With hybrid DFT (HSE06), we obtain for Au_In in bixbyite indium(III) oxide in Ia-3 (charge +1, spin 1/2, on the In site with 6 O at a mean 2.18 Å, about Ci symmetry, nucleus: In with 6 O at 2.13 to 2.23 Å, 3.87 Å from the atom with the most spin, mean of 2 alike) (remark: this charge is never the stable one) a ∫(ρ↑ − ρ↓) dV over the atom's Voronoi cell of 0.001 electrons, a site-projected net spin of s character (PAW sphere) of -0.001 electrons and a d-projected spin magnetization within the atom's PAW sphere of 0.002 electrons.
Calculations on P_Ga in zinc-blende gallium phosphide in F-43m (charge -1, spin 1/2, about C3v symmetry, nucleus: Ga with 4 P at 2.36 Å, 7.77 Å from the atom with the most spin, mean of 6 alike) with PBEsol on HSE06 geometries yield a ∫(ρ↑ − ρ↓) dV over the atom's Voronoi cell of 0.007 electrons.
With hybrid DFT (HSE06), we obtain for the complex formed by a vanadium dopant on a Si site and a H interstitial defect in 4H-silicon carbide (4H polytype, charge -2, spin 1, on the quasi-cubic site of Si, about Cs symmetry, nucleus: Si with 4 C at 1.83 to 1.93 Å and 1 H at 1.87 Å, 2.94 Å from the atom with the most spin, mean of 2 alike) a ∫(ρ↑ − ρ↓) dV over the atom's Voronoi cell of 0.010 electrons, a site-projected net spin of s character (PAW sphere) of 0.004 electrons, an integrated p spin density inside the atomic PAW sphere of 0.003 electrons and a d-projected spin magnetization within the atom's PAW sphere of 0.001 electrons.
With DD-PBE0 on HSE06 geometries, we obtain for the Si_Hf–Zr_Hf complex in monoclinic hafnia (charge +1, spin 1/2, about C1 symmetry, nucleus: Hf with 7 O at 2.02 to 2.39 Å, 2.07 Å from the atom with the most spin) a ∫(ρ↑ − ρ↓) dV over the atom's Voronoi cell of -0.014 electrons.
With DD-PBE0 on HSE06 geometries, we obtain for O on P's site next to interstitial H in zinc-blende InP in F-43m (charge +1, spin 1/2, about C3v symmetry, nucleus: In with 1 H at 2.42 Å and 3 P at 2.54 Å, 2.42 Å from the atom with the most spin) (remark: this charge is never the stable one) a ∫(ρ↑ − ρ↓) dV over the atom's Voronoi cell of 0.215 electrons.
With DD-PBE0 on HSE06 geometries, we obtain for Zn_Mg in magnesium oxide in Fm-3m (charge +1, spin 1/2, about D2h symmetry, nucleus: Mg with 6 O at 2.07 to 2.13 Å, 2.13 Å from the atom with the most spin, mean of 4 alike) a ∫(ρ↑ − ρ↓) dV over the atom's Voronoi cell of -0.004 electrons.
With hybrid DFT (HSE06), we obtain for Ag on Si's site in beta-Si3N4 in P63/m (charge +1, spin 2, about Cs symmetry, nucleus: Si with 4 N at 1.71 to 1.74 Å, 4.14 Å from the atom with the most spin, mean of 2 alike) (remark: the ground state is unsure) a ∫(ρ↑ − ρ↓) dV over the atom's Voronoi cell of 0.003 electrons, a site-projected net spin of s character (PAW sphere) of -0.002 electrons, an integrated p spin density inside the atomic PAW sphere of -0.004 electrons and a d-projected spin magnetization within the atom's PAW sphere of 0.007 electrons.
With r2SCAN on HSE06 geometries, we obtain for the Bi_Si–Se_Si complex in diamond cubic silicon (charge 0, spin 1/2, about C3v symmetry, nucleus: Si with 3 Si at 2.33 to 2.34 Å and 1 Se at 2.44 Å, with the most spin, mean of 3 alike) (remark: probably depends on the cell's size) a ∫(ρ↑ − ρ↓) dV over the atom's Voronoi cell of 0.110 electrons.
Calculations on the La_Hf–La_Hf complex in hafnium silicate in I4_1/amd (charge -1, spin 1/2, about C2h symmetry, nucleus: La with 8 O at 2.27 to 2.50 Å, part of the defect, 2.33 Å from the atom with the most spin, mean of 2 alike) with PBEsol on HSE06 geometries yield a ∫(ρ↑ − ρ↓) dV over the atom's Voronoi cell of 0.017 electrons.
With PBEsol on HSE06 geometries, we obtain for the Ga_Hf–W_Hf complex in HZO in Pc (polar orthorhombic phase, Hf and Zr in alternate (001) planes, charge 0, spin 1/2, about C1 symmetry, nucleus: W with 7 O at 1.89 to 2.28 Å, part of the defect and with the most spin) a ∫(ρ↑ − ρ↓) dV over the atom's Voronoi cell of 0.677 electrons.
Calculations on the Al_Ga–Mn_Ga complex in wurtzite gallium nitride in P6_3mc (charge -1, spin 5/2, about C1 symmetry, nucleus: Mn with 4 N at 2.07 to 2.08 Å, part of the defect and with the most spin) with DD-PBE0 on HSE06 geometries yield a ∫(ρ↑ − ρ↓) dV over the atom's Voronoi cell of 4.525 electrons.
Calculations on the F_O–Ge_La complex in A-type lanthana (charge +1, spin 1/2, on the O site with 6 La at a mean 2.73 Å, about Cs symmetry, nucleus: F with 5 La at 2.54 to 2.91 Å, part of the defect, 3.3 Å from the atom with the most spin) with hybrid DFT (HSE06) (remark: this charge is never the stable one) yield a ∫(ρ↑ − ρ↓) dV over the atom's Voronoi cell of 0.016 electrons and an integrated p spin density inside the atomic PAW sphere of 0.002 electrons.
With r2SCAN on HSE06 geometries, we obtain for Ga on As's site next to Zn on Ga's site in zinc-blende GaAs in F-43m (charge 0, spin 1/2, about Cs symmetry, nucleus: As with 4 Ga at 2.45 to 2.46 Å, 8.03 Å from the atom with the most spin, mean of 2 alike) (remark: probably depends on the cell's size) a ∫(ρ↑ − ρ↓) dV over the atom's Voronoi cell of 0.022 electrons.
With DD-PBE0 on HSE06 geometries, we obtain for Si on B's site in BN in F-43m (charge 0, spin 1/2, about C3v symmetry, nucleus: Si with 4 N at 1.68 to 1.69 Å, part of the defect and with the most spin) (remark: this charge is never the stable one; the cell is far too small for this state) a ∫(ρ↑ − ρ↓) dV over the atom's Voronoi cell of 0.042 electrons.
With r2SCAN on HSE06 geometries, we obtain for Be on C's site next to a vacancy of C in C in Fd-3m (charge -1, spin 1/2, about Cs symmetry, nucleus: C with 4 C at 1.54 to 1.55 Å, 2.45 Å from the atom with the most spin) a ∫(ρ↑ − ρ↓) dV over the atom's Voronoi cell of 0.031 electrons.
With hybrid DFT (HSE06), we obtain for Pt on Si's site in zinc-blende SiGe in F-43m (an ordered alloy, charge +1, spin 1/2, about C3v symmetry, nucleus: Pt with 4 Ge at 2.42 to 2.43 Å, part of the defect and with the most spin) (remark: sensitive to the k-mesh) a ∫(ρ↑ − ρ↓) dV over the atom's Voronoi cell of 0.220 electrons, a site-projected net spin of s character (PAW sphere) of -0.001 electrons, an integrated p spin density inside the atomic PAW sphere of 0.024 electrons and a d-projected spin magnetization within the atom's PAW sphere of 0.073 electrons.
With PBEsol on HSE06 geometries, we obtain for Mo_Ga in beta-gallium(III) oxide in C2/m (charge +1, spin 1, on the Ga site with 6 O at a mean 2.00 Å, about C1 symmetry, nucleus: Mo with 6 O at 1.94 to 2.11 Å, part of the defect and with the most spin) a ∫(ρ↑ − ρ↓) dV over the atom's Voronoi cell of 1.529 electrons.
With hybrid DFT (HSE06), we obtain for the Sc_Al–Zr_Al complex in 2H-aluminum nitride (charge 0, spin 1/2, about C1 symmetry, nucleus: Sc with 4 N at 2.05 to 2.10 Å, part of the defect, 3.02 Å from the atom with the most spin) a ∫(ρ↑ − ρ↓) dV over the atom's Voronoi cell of 0.288 electrons, a site-projected net spin of s character (PAW sphere) of 0.005 electrons, an integrated p spin density inside the atomic PAW sphere of 0.027 electrons and a d-projected spin magnetization within the atom's PAW sphere of 0.187 electrons.
Calculations on In on Sn's site next to N on O's site in rutile SnO2 in P42/mnm (charge +3, spin 1/2, about C1 symmetry, nucleus: Sn with 6 O at 2.01 to 2.16 Å, 3.18 Å from the atom with the most spin) with hybrid DFT (HSE06) yield a ∫(ρ↑ − ρ↓) dV over the atom's Voronoi cell of 0.000 electrons, a site-projected net spin of s character (PAW sphere) of -0.001 electrons, an integrated p spin density inside the atomic PAW sphere of -0.001 electrons and a f-orbital spin population in the atom's PAW sphere of 0.001 electrons.
Calculations on the C_N–N_O complex in sinoite (disilicon dinitride oxide) (charge -1, spin 1/2, about C1 symmetry, nucleus: Si with 4 N at 1.62 to 1.77 Å, 4.38 Å from the atom with the most spin) with r2SCAN on HSE06 geometries yield a ∫(ρ↑ − ρ↓) dV over the atom's Voronoi cell of 0.011 electrons.
With DD-PBE0 on HSE06 geometries, we obtain for the F_O–Y_Ge complex in hexagonal germania (charge +1, spin 1/2, about C1 symmetry, nucleus: Y with 5 O at 2.00 to 2.76 Å and 1 F at 2.19 Å, part of the defect, 2.63 Å from the atom with the most spin) a ∫(ρ↑ − ρ↓) dV over the atom's Voronoi cell of -0.005 electrons.
Calculations on Pt_Ge in germanium-I (at the measured lattice, charge -1, spin 1/2, about Cs symmetry, nucleus: Ge with 1 Pt at 2.37 Å and 3 Ge at 2.40 to 2.49 Å, 2.37 Å from the atom with the most spin) with hybrid DFT (HSE06) (remark: sensitive to the k-mesh) yield a ∫(ρ↑ − ρ↓) dV over the atom's Voronoi cell of -0.001 electrons, a site-projected net spin of s character (PAW sphere) of -0.003 electrons, an integrated p spin density inside the atomic PAW sphere of -0.009 electrons and a d-projected spin magnetization within the atom's PAW sphere of 0.004 electrons.
Calculations on Pd_Ti in rutile (titanium dioxide) (charge -2, spin 1, about D2h symmetry, nucleus: Ti with 6 O at 1.86 to 2.00 Å, 3.57 Å from the atom with the most spin, mean of 4 alike) with PBEsol on HSE06 geometries yield a ∫(ρ↑ − ρ↓) dV over the atom's Voronoi cell of 0.043 electrons.
With PBEsol on HSE06 geometries, we obtain for the C_O–La_Al complex in α-aluminum oxide (charge +1, spin 1/2, about C1 symmetry, nucleus: La with 9 O at 2.16 to 2.99 Å and 1 C at 2.38 Å, part of the defect, 2.38 Å from the atom with the most spin) (remark: this charge is never the stable one) a ∫(ρ↑ − ρ↓) dV over the atom's Voronoi cell of 0.022 electrons.
Calculations on the N_O–P_Si complex in zircon (ZrSiO4) (charge +1, spin 1/2, about Cs symmetry, nucleus: P with 3 O at 1.54 Å and 1 N at 1.63 Å, part of the defect, 1.63 Å from the atom with the most spin) with DD-PBE0 on HSE06 geometries yield a ∫(ρ↑ − ρ↓) dV over the atom's Voronoi cell of 0.014 electrons.